Calculated properties

Q: What does r2SCAN with HSE06 band edges + a polaron self-interaction correction give for an As substitutional on C (AsC) in silicon carbodiimide nitride (Aea2, no. 41) (remark: this method missed its lab check on levels)?
A: The ZPL position for electron capture by a center of charge 0 is 3.24 eV, the relaxation energy E_rel (electron capture, initial charge 0) is 0.71 eV, the mean phonon energy E_ph for capture of an electron by the 0 charge state is 94 meV, the Huang–Rhys factor S (lower bound, electron capture, q = 0) is 7.5, the classical energy barrier to non-radiative electron capture by the defect in charge state 0 is 2.28 eV and the emission linewidth at room temperature for electron capture by the 0 charge state is 0.62 eV.

Task: estimate the HSE result for interstitial K in monoclinic HfO2 (P21/c) (remark: the carriers may be the host's own; a lower state may be missing; this method missed its lab check on levels).
Answer: E_ZPL (hole capture, initial charge 0) 5.24 eV, relaxation energy for hole capture in charge state 0 0.57 eV, mean phonon energy ħω for hole capture at q = 0 68 meV, Huang–Rhys factor (lower bound) for hole capture in the 0 charge state 8.4, classical energy barrier for hole capture by multiphonon emission at charge 0 9.61 eV and E_em (radiative h⁺ capture, initial charge 0) 4.68 eV

Q: What does DD-RSH-CAM give for a Ti substitutional on Si (TiSi) in hafnon (hafnium(IV) silicate) (remark: this method missed its lab check on levels)?
A: The E_ZPL (hole capture, initial charge -1) is 6.30 eV, the relaxation energy for hole capture in charge state -1 is 1.38 eV, the mean phonon energy ħω for hole capture at q = -1 is 95 meV, the Huang–Rhys factor (lower bound) for hole capture in the -1 charge state is 14.6, the classical energy barrier for hole capture by multiphonon emission at charge -1 is 4.40 eV and the E_em (radiative h⁺ capture, initial charge -1) is 4.92 eV.

Task: estimate the DD-RSH-CAM result for the Ta interstitial (Ta_i) in ordered InAs0.25P0.75 (P-43m, no. 215) (chemically ordered alloy) (remark: a lower state may be missing; this method missed its lab check on levels).
Answer: E_ZPL (hole capture, initial charge +2) 0.67 eV, relaxation energy for hole capture in charge state +2 0.42 eV, mean phonon energy ħω for hole capture at q = +2 19 meV, Huang–Rhys factor (lower bound) for hole capture in the +2 charge state 22.0 and classical energy barrier for hole capture by multiphonon emission at charge +2 0.04 eV

Q: What does r2SCAN+rVV10 with HSE06 band edges give for a Ta substitutional on Bi (TaBi) in BiSbTe3 (P2/m, no. 10) (chemically ordered alloy) (remark: an unsure finite-size correction; a charge may not be stable; this method missed its lab check on levels)?
A: The E_ZPL (hole capture, initial charge +1) is 0.45 eV, the relaxation energy for hole capture in charge state +1 is 0.10 eV and the emission FWHM at room temperature for hole capture in charge state +1 is 0.17 eV.

Task: estimate the HSE result for the Ni interstitial (Ni_i) in diamond (carbon) (remark: a lower state may be missing; this method missed its lab check on levels).
Answer: ZPL position for electron capture by a center of charge +1 4.73 eV, relaxation energy E_rel (electron capture, initial charge +1) 0.55 eV, mean phonon energy E_ph for capture of an electron by the +1 charge state 45 meV, Huang–Rhys factor S (lower bound, electron capture, q = +1) 12.4, classical energy barrier to non-radiative electron capture by the defect in charge state +1 7.88 eV and luminescence band maximum for radiative capture of an electron by the defect with charge +1 4.18 eV

Q: What does DD-RSH-CAM give for a Be substitutional on Si (BeSi) in disilicon dinitride oxide (Cmc2_1, no. 36)?
A: The ZPL position for electron capture by a center of charge -1 is 4.94 eV, the relaxation energy E_rel (electron capture, initial charge -1) is 1.25 eV, the mean phonon energy E_ph for capture of an electron by the -1 charge state is 102 meV, the Huang–Rhys factor S (lower bound, electron capture, q = -1) is 12.2, the classical energy barrier to non-radiative electron capture by the defect in charge state -1 is 2.73 eV and the luminescence band maximum for radiative capture of an electron by the defect with charge -1 is 3.69 eV.

Task: estimate the HSE result for an As substitutional on O (AsO) in zircon-type ZrSiO4 (remark: not checked against measurements).
Answer: E_ZPL (hole capture, initial charge -1) 4.16 eV, relaxation energy for hole capture in charge state -1 0.96 eV, mean phonon energy ħω for hole capture at q = -1 67 meV, Huang–Rhys factor (lower bound) for hole capture in the -1 charge state 14.3, classical energy barrier for hole capture by multiphonon emission at charge -1 2.67 eV and E_em (radiative h⁺ capture, initial charge -1) 3.20 eV

Task: estimate the DD-RSH-CAM result for a Ru substitutional on Mo (RuMo) in 2H-molybdenum(IV) selenide (P6_3/mmc, no. 194).
Answer: ZPL position for electron capture by a center of charge +1 0.92 eV, relaxation energy E_rel (electron capture, initial charge +1) 0.18 eV, mean phonon energy E_ph for capture of an electron by the +1 charge state 20 meV, Huang–Rhys factor S (lower bound, electron capture, q = +1) 9.0, classical energy barrier to non-radiative electron capture by the defect in charge state +1 0.76 eV and luminescence band maximum for radiative capture of an electron by the defect with charge +1 0.74 eV

Task: estimate the DD-RSH-CAM result for the Ta interstitial (Ta_i) in zincblende gallium monophosphide (remark: a lower state may be missing; this method missed its lab check on levels).
Answer: ZPL position for electron capture by a center of charge +2 1.24 eV, relaxation energy E_rel (electron capture, initial charge +2) 0.16 eV, mean phonon energy E_ph for capture of an electron by the +2 charge state 29 meV, Huang–Rhys factor S (lower bound, electron capture, q = +2) 5.5, classical energy barrier to non-radiative electron capture by the defect in charge state +2 1.79 eV and luminescence band maximum for radiative capture of an electron by the defect with charge +2 1.08 eV

Q: What does r2SCAN with HSE06 band edges give for a Ta substitutional on Sc (TaSc) in ordered Sc0.125Al0.875N (Cm, no. 8) (chemically ordered alloy)?
A: The E_ZPL (hole capture, initial charge +1) is 3.73 eV, the relaxation energy for hole capture in charge state +1 is 0.76 eV, the mean phonon energy ħω for hole capture at q = +1 is 82 meV, the Huang–Rhys factor (lower bound) for hole capture in the +1 charge state is 9.3, the classical energy barrier for hole capture by multiphonon emission at charge +1 is 2.89 eV and the emission FWHM at room temperature for hole capture in charge state +1 is 0.61 eV.

Task: estimate the DD-RSH-CAM result for Bi on Mg's site in MgO (Fm-3m) (remark: a charge may not be stable).
Answer: ZPL position for electron capture by a center of charge +2 5.44 eV, relaxation energy E_rel (electron capture, initial charge +2) 1.34 eV, mean phonon energy E_ph for capture of an electron by the +2 charge state 88 meV, Huang–Rhys factor S (lower bound, electron capture, q = +2) 15.2, classical energy barrier to non-radiative electron capture by the defect in charge state +2 3.14 eV and luminescence band maximum for radiative capture of an electron by the defect with charge +2 4.10 eV

Q: What does DD-RSH-CAM give for the Ag interstitial (Ag_i) in rutile (titanium(IV) oxide) (remark: a lower state may be missing; the guest may have taken a host atom's site; this method missed its lab check on levels)?
A: The ZPL position for electron capture by a center of charge +2 is 2.38 eV, the relaxation energy E_rel (electron capture, initial charge +2) is 1.01 eV, the mean phonon energy E_ph for capture of an electron by the +2 charge state is 68 meV, the Huang–Rhys factor S (lower bound, electron capture, q = +2) is 14.8, the classical energy barrier to non-radiative electron capture by the defect in charge state +2 is 0.47 eV and the luminescence band maximum for radiative capture of an electron by the defect with charge +2 is 1.38 eV.

Task: estimate the r2SCAN+rVV10 with HSE06 band edges result for interstitial As in trigonal Te (P3121) (remark: an unsure finite-size correction; a lower state may be missing; this method missed its lab check on levels).
Answer: ZPL position for electron capture by a center of charge +3 0.35 eV, relaxation energy E_rel (electron capture, initial charge +3) 0.13 eV, mean phonon energy E_ph for capture of an electron by the +3 charge state 9 meV, Huang–Rhys factor S (lower bound, electron capture, q = +3) 13.2, classical energy barrier to non-radiative electron capture by the defect in charge state +3 0.10 eV and emission linewidth at room temperature for electron capture by the +3 charge state 0.19 eV

Q: What does r2SCAN with HSE06 band edges give for interstitial W in B4C (Cm) (remark: a lower state may be missing; a charge may not be stable)?
A: The ZPL position for electron capture by a center of charge +1 is 2.12 eV, the relaxation energy E_rel (electron capture, initial charge +1) is 0.12 eV, the mean phonon energy E_ph for capture of an electron by the +1 charge state is 92 meV, the Huang–Rhys factor S (lower bound, electron capture, q = +1) is 1.3, the classical energy barrier to non-radiative electron capture by the defect in charge state +1 is 8.21 eV and the emission linewidth at room temperature for electron capture by the +1 charge state is 0.26 eV.

Q: What does DD-RSH-CAM give for Hf on Pb's site in Pb2ZrTiO6 (R3m) (on the 3a site with 9 O neighbours at a mean 2.77 Å) (remark: a lower state may be missing)?
A: The E_ZPL (hole capture, initial charge +1) is 3.06 eV, the relaxation energy for hole capture in charge state +1 is 1.19 eV, the mean phonon energy ħω for hole capture at q = +1 is 77 meV, the Huang–Rhys factor (lower bound) for hole capture in the +1 charge state is 15.4, the classical energy barrier for hole capture by multiphonon emission at charge +1 is 0.74 eV and the E_em (radiative h⁺ capture, initial charge +1) is 1.87 eV.